Computed values

| formula | space group | case | functional | remark | core-level O 1s binding-energy shift (relative to the mean over O's sites in the perfect crystal) [eV] |
|---|---|---|---|---|---|
| hexagonal La2O3 | P-3m1 | Al on La's site next to interstitial O, charge -2, atom: O with 6 La at 2.44 to 2.76 Å and 8 O at 2.62 to 3.12 Å, part of the defect | HSE06 ΔSCF on r2SCAN geometries | such values missed their lab check | -1.09 |